AlCsSe₂ (space group C2/c)
functional: r2SCAN
S-wave velocity of the polycrystalline material: 1.395 km s⁻¹
Debye temperature derived from elastic moduli: 141.9 K

S₂TiV (space group P312)
functional: MACE-MPA-0 (machine-learned potential)
S-wave velocity of the polycrystalline material: 4.309 km s⁻¹
Debye temperature derived from elastic moduli: 590.8 K

AuCdS₂Tl (space group P2/c), constrained to the TlAgCdS₂ lattice
functional: PBEsol
S-wave velocity of the polycrystalline material: 0.932 km s⁻¹
Debye temperature derived from elastic moduli: 107.6 K

Sr2SnS3 (space group C2/c)
functional: SevenNet-l3i5 (machine-learned potential)
S-wave velocity of the polycrystalline material: 2.505 km s⁻¹
Debye temperature derived from elastic moduli: 276.1 K